Computed values

formula, case, method, average anion displacement relative to the cations [angstrom], average effective charge carried by an anion during switching [e]
HfO2 in space group Pca2₁ (No. 29), "(011) film at +1% biaxial strain, uniform polarization reversal with oxygen crossing the cation planes, through Pbcm", r2SCAN+rVV10, 0.707, -2.05
polar orthorhombic (Pca21) HfO2 with Ce on 6.25% of the cation sites, "(111) film at +2% biaxial strain, one quasi-random Hf30Ce2O64 cell, uniform polarization reversal with the polar and spacer layers swapping roles", r2SCAN+rVV10, 0.521, -1.93
indium-doped wurtzite AlN (8.33% of cation sites), "(0001) film at +1% biaxial strain, one quasi-random Al44In4N48 cell, uniform polarization reversal through the layered hexagonal structure", r2SCAN+rVV10, 1.161, -3.00
"Sc/F co-substituted polar orthorhombic Hf0.5Zr0.5O2, Sc at 6.25% of the cation sublattice and F at 3.12% of the anion sublattice", "stress-free, one quasi-random Hf15Zr15Sc2O62F2 cell, uniform polarization reversal with oxygen crossing the cation planes, through Pbcm", r2SCAN+rVV10, 0.698, -1.96
"Pca2₁ Hf0.5Zr0.5O2 with 6.25% La on cation sites, compensated by vacancies on 1.56% of O sites", "(111) film at +2% biaxial strain, one quasi-random Hf15Zr15La2O63 cell, uniform polarization reversal with oxygen crossing the cation planes, through Pbcm", r2SCAN+rVV10, 0.750, -2.03
"Pca2₁ ZrO2 with 6.25% Cd on cation sites, compensated by vacancies on 3.12% of O sites", "stress-free, one quasi-random Zr30Cd2O62 cell, uniform polarization reversal with oxygen crossing the cation planes, through Pbcm", r2SCAN+rVV10, 0.691, -1.99
lutetium-doped wurtzite GaN (16.7% of cation sites), "(0001) film at -2% biaxial strain, one quasi-random Ga40Lu8N48 cell, uniform polarization reversal through the layered hexagonal structure", r2SCAN+rVV10, 1.335, -2.91
lanthanum-doped wurtzite Al0.67Sc0.33N (8.33% of cation sites), "(0001) film at +2% biaxial strain, one quasi-random Al28Sc16La4N48 cell, uniform polarization reversal through the layered hexagonal structure", r2SCAN+rVV10, 0.928, -3.07